a free-standing (111) film of 5 cation layers cut from polar orthorhombic (Pca21) Hf0.5Zr0.5O2, polar axis c, Hf and Zr in alternate planes, with 5 H2O taken up on each face per 45 Å² cell by r2SCAN+rVV10 (remark: not checked against measurements; includes the effect of the field from its faces' net charge) → excess stress per face along the cell's 7.14 Å edge (positive if tensile) -1.21 N/m, excess stress per face perpendicular to the cell's 7.14 Å edge (positive if tensile) -0.15 N/m, magnitude of the shear excess stress per face along the cell's 7.14 Å edge 0.34 N/m
α-cristobalite SiO2(101) with 4.9 Si-H per nm², band of the Si-H stretch of SiH bonded to three O (8 modes per cell), 1.6 nm² cell by PBEsol (remark: such values missed their lab check in r2SCAN+rVV10) → harmonic wavenumber (intensity-weighted mean) 2230 cm-1
tetragonal P42/nmc phase of Hf0.5Zr0.5O2 with V substituting on 12.5% of the cation sublattice, charge-balanced by vacancies on 3.12% of the cation sites, stress-free, one quasi-random Zr14Hf13V4O64 cell by r2SCAN+rVV10 (remark: the tetragonal cell is distorted, and is tetragonal only on average) → density 7.486 g/cm³, effective polar phonon frequency 273 cm-1
gas-phase dissociation MoCpCl(CO)2 → MoCpCl(CO) + CO by B2GP-PLYP-D3(BJ)//ωB97X-D3(BJ) (remark: not checked against measurements; a ground state's spin is unsure) → bond dissociation energy at 0 K 1.78 eV
reaction cyclo[CH(SiCl2)CHCHCHCH]* → (Cp)* + SiCl2* on Si-terminated CoSi2(111) by harmonic transition-state theory on rev-vdW-DF2 (remark: this method missed its lab check on barriers) → log10 of the forward rate constant in s⁻¹ (200 °C) 9.4, log10 of the forward rate constant in s⁻¹ (300 °C) 10.2, log10 of the forward rate constant in s⁻¹ (400 °C) 10.8, log10 of the backward rate constant in s⁻¹ (300 °C, per site at unit coverages) 9.0
VSi2 in P6222, (10-12) surface, outer planes as cut: VSi/Si/Si2/Si at depths of 0.0/0.4/0.8/1.3 Å by r2SCAN+rVV10//rev-vdW-DF2 (remark: not checked against measurements) → work function 4.59 eV [observed: VSi2 (P6222): work function 3.2 eV (298 K)]
AlH2(CH2CHCH2) on Al/Ir-terminated IrAl(110) by detailed balance with unit sticking on RPBE//rev-vdW-DF2 (remark: the same calculation in rev-vdW-DF2 missed its lab check on binding energies; a bond is so stretched that an adsorbate may be little more than its pieces) → log10 of the desorption rate constant in s⁻¹ (200 °C) -13.5, log10 of the desorption rate constant in s⁻¹ (300 °C) -8.2, log10 of the desorption rate constant in s⁻¹ (400 °C) -4.5
transition state of the gas-phase protolysis MoH2Cp2 + HI → MoH2CpI + CpH, singlet path by ωB97X-D3(BJ) → H-C distance (forming bond) 1.14 Å, H-C Mayer bond order (forming bond) 0.81
hydroxylated m-ZrO2(-111) slab carrying 4.5 bridging OH per nm², reaction O-H* + Ru(tmm)(CO)3 → O-Ru(CO)3(tmm·H)* (Ru(tmm)(CO)3 = tricarbonyl(trimethylenemethane)ruthenium) at a full inhibitor layer of butanal (bound by butanal + H* → C4H9O*; 3.0 per nm²), 1.33 nm² cell, gas at 10 Pa by transition-state theory on ωB97M-V//r2SCAN+rVV10 (remark: not checked against measurements; from a constrained structure, not a true saddle; the true top may be higher; with estimated vibrations) → log10 of the rate constant of the reaction from the adsorbed state in s⁻¹ (250 °C) -3.3
Ru2Al3 in I4/mmm, 0.2 at.% excess Al by PBEsol + transition-state theory with r2SCAN vibrations (remark: the same calculation in r2SCAN missed its lab check on diffusion in compounds; uses lower magnetic states in which it wasn't relaxed; a lower path may exist) → Arrhenius activation energy at 300 °C of the net-transport (not tracer) diffusivity of Al (along c) 3.66 eV, log10 of the net-transport (not tracer) diffusivity of Al in cm²/s at 100 °C (along c) -53.3, log10 of the net-transport (not tracer) diffusivity of Al in cm²/s at 300 °C (along c) -36.1, log10 of the net-transport (not tracer) diffusivity of Al in cm²/s at 400 °C (along c) -31.3
am-HfO2 with 6.7 F per nm² of surface, ligand transfer F* + SiCl2(CH3)2 → Cl* + SiFCl(CH3)2, which hands Cl to a top Hf atom (originally bonded to 5 F and 1 O), 1.19 nm² cell by ωB97M-V//r2SCAN+rVV10 (remark: not checked against measurements; one patch of a glass that a learned potential made; the surface is metastable, as it has a lower form) → adsorption energy before reaction (negative if bound) -1.06 eV, reaction energy (from the separated reactants to the separated products) -0.23 eV, reaction energy (from the separated reactants to the adsorbed products, before desorption) -0.90 eV, desorption energy of the gaseous product 0.67 eV
ordered Mg0.125Zn0.875Se in F-43m, Zr substitutional on Mg (Zr_Mg), an ordered alloy by HSE06 (remark: a further charge may be stable) → highest stable charge 2 e, lowest stable charge 0.00 e